Computed values

Ta(110) (clean surface), ordered monolayer of the amine C10H6F17N (R-NH2 → RNH2*, R = 1H,1H,2H,2H-perfluorodecyl), areal density 2.61 nm⁻², 1-molecule supercell by rev-vdW-DF2 (remark: this kind of calculation missed its lab check; such tilts were far too large) -> tilt angle of the tails relative to the surface normal 50 deg
an O vacancy near the interface of nitrided SiO2 on the polar faces of 4H-SiC, 0.4 Å into the amorphous SiO2 from interface 1, the Si face, (0001), of 4H-SiC against nitrided SiO2, total charge 0, reaction: Si-Si + HCl → Si-Cl + H-Si by HISS + transition-state theory with a kT/h prefactor (remark: one path at one site in one model; may include a change elsewhere in the stack; not checked against measurements) -> base-10 logarithm of the zero-point-corrected forward rate in s⁻¹ at 125 °C 2.4, base-10 logarithm of the zero-point-corrected forward rate in s⁻¹ at 400 °C 6.9, log10(k<sub>rev</sub>/s⁻¹) with zero-point energy correction at 125 °C -12.1, log10(k<sub>rev</sub>/s⁻¹) with zero-point energy correction at 400 °C -1.6
initially bare tetragonal SrTiO3(001), TiO2-ended, after replacing 5.0 O per nm² by 2 Br each, 1.21 nm² cell by RPBE//r2SCAN+rVV10 (remark: a rebuilt layer, which a real surface needn't reach) -> ΔE<sub>vac</sub> vs. the unmodified surface (referenced to the potential deep in the slab) 1.06 eV
polar orthorhombic (Pca21) ZrO<sub>2</sub> with Ba on 3.12% of the cation sites and Mo on 3.12% of the cation sites, fully relaxed, one Zr<sub>30</sub>BaMoO<sub>64</sub> special quasirandom structure (SQS), single-domain, x_1 along the long axis and x_3 along P, with P referenced to fluorite by r2SCAN+rVV10 (remark: not checked against measurements) -> substrate-clamped piezoelectric response d33,f along c -6.80 pm/V
reaction Rh(Cp)* → Rh(cyclo[CCHCHCHCH])* + H* on Al/Rh-terminated RhAl(110) precovered with 4.9 AlCl per nm², lateral cell area: 1.01 nm² by RPBE//rev-vdW-DF2 -> ΔE<sub>TS</sub> relative to the clean surface (gas-phase reference for both) -0.54 eV
N at the Si site with added H near the SiO<sub>2</sub>/Si(001) interface, interface structure 3, at a depth of 0.8 Å in amorphous SiO<sub>2</sub> from interface 1 by r2SCAN meta-GGA (remark: one site in one model; this method missed its lab check) -> bond length N-H (q = 0) 1.019 Å, harmonic N-H stretching-mode wavenumber (q = 0) 3346 cm^-1, N-H stretching-mode wavenumber including anharmonicity, charge state 0 3127 cm^-1, harmonic ν̃(N–D) for defect charge 0 2445 cm^-1, N-D stretch frequency including anharmonicity, defect charge 0 2329 cm^-1
Ta atom dissolved interstitially in amorphous InGaZnO<sub>4</sub>, E<sub>F</sub> = (E<sub>VBM</sub> + E<sub>CBM</sub>)/2 by HSE06 on r2SCAN geometries (remark: not checked against measurements; a learned potential made the glass; the cell was lower at charge +4, which isn't counted) -> minimum-energy charge state q 5 e
tetragonal TiAl<sub>3</sub> (I4/mmm), D0₂₂, shear (001)/[010], all other stress components relaxed by DFT (PBEsol) (remark: not checked against measurements) -> critical engineering shear strain at the stress peak 22.8 %
initially bare rutile GeO<sub>2</sub>(110) surface at HBr coverage of 8.4 nm⁻², A = 1.07 nm² per surface cell by r2SCAN+rVV10 (remark: a rebuilt layer, which a real surface needn't reach; from a provisional projection; sensitive to the slab's thickness) -> pre-modification mean ICOHP of the back bonds to Ge that survive, at surface O that becomes bonded to 1 added H -5.88 eV, final-state average ICOHP of the unbroken back bonds to Ge of surface O atoms having 1 added H neighbors -4.99 eV
amorphous In-Ga mixed oxide with a molar In-to-Ga ratio of 1:5, O atom (bonded to 3 Ga; to 2 Ga without the defect; 3.96 Å from the defect) at interstitial H (charge +1; as a hydroxyl; nearest metals Ga at 2.4 Å, Ga at 2.5 Å, Ga at 2.9 Å, In at 3.0 Å and Ga at 3.1 Å) by LAK on r2SCAN geometries (remark: such values missed their lab check; a learned potential made the glass; includes a lasting rearrangement of the glass) -> C_Q (e²qQ/h) of ¹⁷O 5.01 MHz
gas-phase dissociative ionization e⁻ + PtCl2(PMe3) → PtCl2⁺ + PMe3 + 2 e⁻ by PBE0-D3(BJ)//ωB97X-D3(BJ) (remark: not checked against measurements) -> thermochemical threshold at 0 K 13.47 eV
free-standing (10-11) La<sub>2</sub>O<sub>3</sub> slab (hexagonal, P-3m1) comprising 6 cation layers, hkl for a 3.9 × 3.9 × 6.1 Å cell, 2×1 in-plane cell, +3 HF per face per 55 Å² by LDA on r2SCAN+rVV10 geometries (remark: not checked against measurements) -> E<sub>surf</sub> (mean of both faces, relative to the crystal and free HF at 0 K) -1.02 J m⁻², energy referenced to the bulk hexagonal (P-3m1) phase and gaseous HF at 0 K -290.5 meV per cation, adsorption energy per HF relative to the bare film (negative if favorable) -2.661 eV